According to LDA, Ag2CdGeTe4 (I-4) (remark: doubtful: it includes the strain energy of another functional's geometry) has an E_form of -0.05 eV/atom.

According to PBEsol, Cu4 Pt3 (R3m) has an E_form of -0.07 eV/atom.

At the PET-OMat-S (machine-learned potential) level, a neutral Pd-on-In antisite in In2 Pd9 Y1 (P4/mmm) (relative to the pure elements, supercell of 24 atoms) shows an E_f of 1.84 eV.

According to PBEsol, Au1 Mg4 Pd2 Rh1 (R-3m) has a V/N of 15.6 Å3/atom.

At the HSE06 level, a (10-10) slab of copper diselenide (approximately 10 Å thick, with Te on the outermost Se sites) shows a work function of 4.89 eV.

At the r2SCAN level, As2 K1 Na1 Pt1 (Cmcm) shows an E_form of -0.62 eV/atom.

According to HSE06+D3, ordered In0.25Al0.625Ga0.125Te0.5S0.5 (Cm) has a lattice parameter a of 34.37 angstrom, a lattice parameter b of 3.872 angstrom, a unit-cell edge length c of 6.703 angstrom, a calculated density of 4.073 g/cm^3, a mean nearest-neighbour distance of 2.515 angstrom and an angle β between the conventional lattice vectors a and c of 101.2 deg.

According to HSEsol, a (101)-oriented surface of Cr1 Mn4 Nb5 (P4/mmm) (t_film = 11.9 Å) has a density of states N(E) averaged over approximately E_F ± 0.2 eV of 0.397 states/eV per atom, a spin polarization P close to the Fermi level of -6.52 % and a maximum site-projected spin moment of 4.301 μ_B.

At the rMS-RPBEl level, Ti6Ga2N (P4/mmm) shows a density of states N(E) averaged over approximately E_F ± 0.4 eV of 1.016 states/eV per atom.

According to LDA, La4Pt4MgIn (P4/m) has a bulk modulus of 95 GPa.

At the LDA level, a (11-20)-oriented surface of Ca1 La2 O6 Zr1 (R-3) (t_film = 11.9 Å) (remark: doubtful: it includes the strain energy of another functional's geometry) shows a surface energy of 1.14 J/m².

According to HISS, a (001) film of KMnO4 (about 11 Å thick) has a theoretical lowest direct bandgap of 3.740 eV.

At the r2SCAN level, Al1 As1 Ga2 Te3 (Cm) shows a CBM effective mass of 0.13 mₑ.

According to PBEsol, bismuth oxysulphide (C2/c) has a lattice parameter a of 9.885 angstrom, a lattice parameter b of 6.565 angstrom and a unit-cell edge length c of 6.807 angstrom.

According to r2SCAN, a (100)-oriented surface of Ge1 Ir1 P1 (Pmn2_1) (t_film = 10.1 Å) has a mean nearest-neighbour distance of 2.341 angstrom, a z_max − z_min of the slab's atomic positions of 8.764 angstrom and a min. internuclear distance of 2.250 angstrom.

According to PBEsol, a neutral F vacancy in Fr2RbGaF6 (Fm-3m) (30-atom cell) has a net magnetic moment of the simulation cell (spin only) of 1 μ_B and a maximum site-projected spin moment of 0.131 μ_B.

According to SevenNet-0 (machine-learned potential), Ir2 Se3 Te3 V1 (Cm) has a V/N of 22.6 Å3/atom.

According to WC, Ag5 Ba2 Bi1 S6 (C2/m) (remark: doubtful: it includes the strain energy of another functional's geometry) has an E_form of -0.74 eV/atom.

According to r2SCAN+D3(BJ), Hf1 N6 Nb1 Zr4 (P3m1) has a density of states N(E) averaged over approximately E_F ± 0.4 eV of 0.328 states/eV per atom.

At the HSE06 level, F substituting for O (next to 1 Ti) in Ba3ZrTi2O9 (Amm2) (1 in 18) shows a theoretical widest gap in the density of states around E_F of 3.409 eV and a theoretical energy gap between occupied and unoccupied states of 0.000 eV.

At the N12 level, substitutional Cd on the Zn site in As2 In1 Rb1 Zn1 (C2/m) (1 out of 6) shows a theoretical widest gap in the density of states around E_F of 0.358 eV and a theoretical energy gap between occupied and unoccupied states of 0.358 eV.

At the r2SCAN level, Pd4 Se1 (P-42_1c) shows an E_form of -0.17 eV/atom.

At the r2SCAN level, a neutral vacancy on the Ni sublattice in Al1 Fe1 Ni1 Ti1 (F-43m) (32-atom supercell) shows a density of states N(E) averaged over approximately E_F ± 0.4 eV of 0.493 states/eV per atom, a spin polarization P close to the Fermi level of 23.90 % and a net magnetic moment of the simulation cell (spin only) of 4.107 μ_B.

According to vdW-DF, a nanosheet of plumbous oxide (Pnma) (2-layer-thick film) has a theoretical bandgap energy of 2.03 eV. In experiments on bulk PbO (phase not stated), the band gap is 1.9 eV (298 K).

At the PBEsol level, a (110)-oriented surface of Ag2 Ba1 Y1 (P4/mmm) (t_film = 5.3 Å) shows a density of states N(E) averaged over approximately E_F ± 0.2 eV of 1.089 states/eV per atom.

According to LDA, a (10-10)-oriented surface of Al2 Sc1 (P6_3/mmc) (t_film = 9.2 Å) (remark: doubtful: it includes the strain energy of another functional's geometry) has a surface energy of 1.53 J/m².

At the PBEsol level, La3CSb (P63/mmc) shows a density of states N(E) averaged over approximately E_F ± 0.2 eV of 0.947 states/eV per atom, an arithmetic mean of the Voigt and Reuss shear moduli of 25.28 GPa, a Young's modulus E in the Hill approximation of 65.35 GPa, a C11 of 90.58 GPa, a C12 of 47.25 GPa and a C13 of 23.04 GPa.

At the HSE06 level, a neutral vacancy on the O sublattice (site 2 of 3) in perovskite CrMn2SbO6 (40-atom supercell) (remark: not the ground state) shows a theoretical widest gap in the density of states around E_F of 2.179 eV, a theoretical energy gap between occupied and unoccupied states of 2.179 eV, a net magnetic moment of the simulation cell (spin only) of 52 μ_B and a maximum site-projected spin moment of 4.397 μ_B.

At the HSE06 level, Hg6Zn3TeS5Se3 (P1) (middle pair) shows a theoretical widest gap in the density of states around E_F of 0.671 eV and a theoretical energy gap between occupied and unoccupied states of 0.671 eV.

According to SevenNet-0 (machine-learned potential), substitutional Cu on the Co site in As3 Co3 Ni1 S5 (R3) (1 out of 6) has a substitution energy E_sub of 1.16 eV.

According to PBEsol, Al6 La1 Mn2 Y1 (Fm-3m) has an E_form of -0.29 eV/atom.

At the HSE06 level, substitutional P on the Si site in Al2 Se1 Si1 (I-42d) (1 out of 8) shows a substitution energy E_sub of -0.51 eV.